Calculated properties

Formula; Space group; Case; Method; Remark; Result; experiment
ordered In₀.₅Ga₀.₅P; No. 112; -; DD-RSH-CAM with spin-orbit coupling; -; theoretical VBM–CBM gap 1.90 eV; In0.5Ga0.5P (alloy, F-43m): band gap = 1.92 eV (298 K, totally disordered alloy, near 1:1 Ga:In)
Rh₆La₇; No. 176; (101̄0) slab; r2SCAN meta-GGA; -; γ_surf 0.92 J m-2; -
V₂MnTe₃; No. 193; -; r2SCAN meta-GGA; -; "site magnetic moment (max.) 4.38 Bohr magnetons; μ0M 0.00 T; min(E_non-FM) − EFM -117 meV per magnetic atom"; -
TiAlCsO₄; No. 33; -; r2SCAN+rVV10; -; mean atomic volume 17.9 Å3/atom; -
Ta₃ScC₄; No. 166; (011̄8) slab; r2SCAN meta-GGA; -; non-dissociative NH₃ adsorption energy with the r2SCAN functional -1.02 eV; -
SmAu4Si2; Cmmm; (151) surface; r2SCAN meta-GGA; -; γ_surf 1.02 J m-2; -
Ga₂CoNb₅; No. 140; (100) slab; r2SCAN meta-GGA; -; electron work function 4.20 eV; -
Be₄ScC₂N; No. 160; -; r2SCAN meta-GGA; -; "theoretical density 3.11 g cm⁻³; E_compound − E_competing phases 53 meV/atom; crystal binding energy relative to isolated atoms 5.61 eV per atom"; -
TaCoSr₂O₆; No. 8; (311̄) slab; r2SCAN meta-GGA; -; γ_surf 1.09 J m-2; -
CoNiSi; Pnma; (210) surface, slab: large; RPBE; -; "Ead of C using RPBE 2.00 eV; Ead of O using RPBE -0.18 eV; RPBE adsorption energy difference E_ads(C) − E_ads(O) 2.18 eV"; -
BiTa₄Na; No. 129; -; r2SCAN meta-GGA; with spin-orbit coupling; E_compound − E_competing phases 118 meV/atom; -
Pd9B2; P-31m; -; r2SCAN meta-GGA; -; ΔHf -0.18 eV per atom; -
Sn₅Rh₂NaK; No. 140; -; r2SCAN meta-GGA; -; "theoretical density 6.17 g cm⁻³; E_compound − E_competing phases 90 meV/atom; crystal binding energy relative to isolated atoms 3.55 eV per atom; DOS at the Fermi level 0.28 per eV per atom"; -
CaF₂ (calcium fluoride); No. 189; -; r2SCAN+rVV10, with faces that a learned potential relaxed and DFT didn't; -; E_f (5 nm NP, from slabs relaxed by MLIP, not DFT) -4.185 eV per atom; -
Ac₃Ge₂C₁₂; No. 164; -; r2SCAN+rVV10; -; compression modulus 113 GPa; -
Ga₂Fe₃Cu₃Se₈; No. 81; -; r2SCAN meta-GGA; -; compression modulus 67 GPa; -
SrBe2As2; I4/mmm; -; r2SCAN meta-GGA; -; compression modulus 66 GPa; -
GdGaAl22Ge6O48; P1; -; r2SCAN meta-GGA; -; ΔHf -2.92 eV per atom; -
TaCuAg₂Te₄; No. 111; (211) slab; r2SCAN meta-GGA; may be polar; γ_surf 0.51 J m-2; -
Li₂₃N₈H; No. 156; -; HSE06 hybrid DFT; -; mean atomic volume 8.4 Å3/atom; -
SnAcGe; No. 109; -; r2SCAN meta-GGA; -; net spin moment 0.00 μB/atom; -
Ba2NiNbO6; P63mc; -; r2SCAN+U; -; compression modulus 140 GPa; -
Cs₇Fe₈Ge₁₅O₄₈As; No. 1; -; r2SCAN+U; -; theoretical Eg^dir 3.19 eV; -
RuLa₂LiO₆; No. 14; -; r2SCAN meta-GGA; -; "overpotential for the oxygen evolution reaction (OER) 0.70 V; Gibbs free energy change for converting adsorbed OH to adsorbed O 1.36 eV; free energy of adsorption ΔG_ads of OH 0.14 eV"; -